Compound & Space group & Theory & Formation energy [eV/atom] \\
\hline
Zn$_{2}$CrS$_{4}$ & #12 & r2SCAN+rVV10 & -0.8 \\